DFT results

crystal  space group  case  theory  remark  result
PtCoCu6  P4/mmm  +0.8% biaxial strain in the (001) plane  PET-OMat-S (machine-learned potential)  -  strain-induced change in total energy 0.538 meV atom⁻¹; average in-plane stress (tensile positive) 0.845 GPa
sodium lanthanum titanate (NaLaTi2O6)  P4/mmm  ε_[110] = +1.6%, uniaxial  r2SCAN  -  strain-induced change in total energy 2.282 meV atom⁻¹; uniaxial stress σ (positive in tension) 4.224 GPa
L12 TiPd3  Pm-3m  +2.4% biaxial strain in the (111) plane  mBEEF  -  strain-induced change in total energy 18.64 meV atom⁻¹; average in-plane stress (tensile positive) 8.417 GPa
BaTl2O4  Cmcm  under uniaxial strain of +1.5% in the [001] direction, other dimensions fixed  r2SCAN  -  strain-induced change in total energy 1.585 meV atom⁻¹; uniaxial stress σ (positive in tension) 2.502 GPa
Sr2CuF6  Cmce  ε_[100] = -0.5%, uniaxial  PET-OMat-S (machine-learned potential)  -  strain-induced change in total energy 0.111 meV atom⁻¹; uniaxial stress σ (positive in tension) -0.458 GPa
InGa2Al3N6  P3m1  -0.75% biaxial strain parallel to (0001)  PBEsol  -  strain-induced change in total energy 1.688 meV atom⁻¹; average in-plane stress (tensile positive) -2.996 GPa
zircon scandium orthovanadate  -  ε_[001] = -1.2%, uniaxial  vdW-DF3-opt2  -  strain-induced change in total energy 1.356 meV atom⁻¹; uniaxial stress σ (positive in tension) -3.013 GPa
Mg3HfTi2Ag6  Cmmm  under uniaxial strain of +2% in the [100] direction, other dimensions fixed  MACE-MPA-0 (machine-learned potential)  doubtful: it relaxed to a cell whose proportions differ from the given one's by over 8%  strain-induced change in total energy 2.697 meV atom⁻¹; uniaxial stress σ (positive in tension) 2.289 GPa
USn3  P4/mmm  +1.5% biaxial strain in the (110) plane  SevenNet-0 (machine-learned potential)  -  strain-induced change in total energy 3.079 meV atom⁻¹; average in-plane stress (tensile positive) 1.342 GPa
ScAg3As2O8  C2/m  +1.6% biaxial strain in the (100) plane  MACE-MPA-0 (machine-learned potential)  -  strain-induced change in total energy 2.312 meV atom⁻¹; average in-plane stress (tensile positive) 1.606 GPa
GaBP2  P3m1  -0.8% biaxial strain parallel to (11-20)  PET-MAD-S 1.6 (machine-learned potential)  -  strain-induced change in total energy 1.742 meV atom⁻¹; average in-plane stress (tensile positive) -2.282 GPa
ordered In0.8Al0.2As  Cm  +1.5% biaxial strain parallel to (100)  PBEsol  -  strain-induced change in total energy 3.968 meV atom⁻¹; average in-plane stress (tensile positive) 1.562 GPa
BaSrTi2O6  P4/mmm  +1.6% biaxial strain in the (001) plane  PET-OMat-S (machine-learned potential)  -  strain-induced change in total energy 6.216 meV atom⁻¹; average in-plane stress (tensile positive) 4.753 GPa
Ba2Cu4Sn3Bi  P-4m2  biaxially strained by +2% in the (100) plane, cell otherwise fixed  r2SCAN  -  strain-induced change in total energy 7.746 meV atom⁻¹; average in-plane stress (tensile positive) 2.419 GPa
TaCo2Al  Fm-3m  +2% biaxial strain in the (110) plane, other dimensions held  PBEsol  doubtful  strain-induced change in total energy 15.02 meV atom⁻¹
Cs3AuGe4  Pmmn  under uniaxial strain of -1.5% in the [010] direction, other dimensions fixed  PBEsol  -  strain-induced change in total energy 0.672 meV atom⁻¹; uniaxial stress σ (positive in tension) -0.387 GPa
Zr4TaN4  I4/m  +1% biaxial strain in the (001) plane  PET-OMat-S (machine-learned potential)  -  strain-induced change in total energy 3.741 meV atom⁻¹; average in-plane stress (tensile positive) 4.459 GPa
Mg2SiS4  P-3m1  ε_[11-20] = +2%, uniaxial  PBEsol  -  strain-induced change in total energy 1.294 meV atom⁻¹; uniaxial stress σ (positive in tension) 1.066 GPa
Ga2B2P3Sb  R3m  +1.5% biaxial strain parallel to (0001)  MACE-MPA-0 (machine-learned potential)  -  strain-induced change in total energy 5.145 meV atom⁻¹; average in-plane stress (tensile positive) 3.026 GPa
Na4Cd4P2BiSb  Pm  under +2.25% shear between [100] and [010]  PBEsol  -  strain-induced change in total energy 0.722 meV atom⁻¹; shear stress σs 0.421 GPa
iodotrifluoromethane (CIF3)  Cmc21  +1.5% biaxial strain parallel to (010)  r2SCAN+D3(BJ)  -  strain-induced change in total energy -0.432 meV atom⁻¹; average in-plane stress (tensile positive) 0.211 GPa
3R graphite (carbon)  -  ε_[11-20] = -0.75%, uniaxial  LDA  -  strain-induced change in total energy 2.114 meV atom⁻¹; uniaxial stress σ (positive in tension) -8.319 GPa
Fe2AlB2 MAB phase  -  +0.8% biaxial strain parallel to (001)  CHGNet 0.3.0 (machine-learned potential)  -  strain-induced change in total energy 0.807 meV atom⁻¹; average in-plane stress (tensile positive) 1.716 GPa
scheelite-type lead tungsten oxide  -  ε_[001] = -0.5%, uniaxial  SevenNet-l3i5 (machine-learned potential)  -  strain-induced change in total energy 0.072 meV atom⁻¹; uniaxial stress σ (positive in tension) -0.282 GPa